| crystal | case | experimental value | method | computed E<sub>g</sub> (direct) [eV] |
|---|---|---|---|---|
| zinc-blende aluminum phosphide | +1.5% uniaxial strain along [001] | unstrained AlP (F-43m): smallest direct gap = 3.6 eV (298 K) | DFT (PBE) | 2.982 |